DFT results

At the DD-r²SCAN level, the point defect Os_Ti in rutile TiO₂ (total magnetic moment 1 μB for q = +3 and 2 μB for q = +2) (remark: depends on the cell's size; from an extrapolated curve; such barriers missed their lab check, and real ones can be far lower) shows a classical capture barrier from the configuration-coordinate curves (electron capture at charge +3) of 1.08 eV.